Calculated properties

thermal ALD of W on W(110) from WH2Cp2, then O2, then H2, doses: 10 Pa for 2 s then 100 Pa for 10 s then 100 Pa for 10 s, with 5 s purges / a mean-field microkinetic model on RPBE//rev-vdW-DF2 (worse than guessing on published processes) (remark: this model missed its lab check; the precursor already loosens a ligand as it lands; the model has no sink for the precursor's carbon, so any that stays limits growth; saturation is unsure, as dense layers rebuild the surface; no growth of W, with solid WO3 favoured; that may be false, as this functional puts deposition too far uphill) / net W gain per ALD cycle at a substrate temperature of 100 °C 0.00 atoms/nm²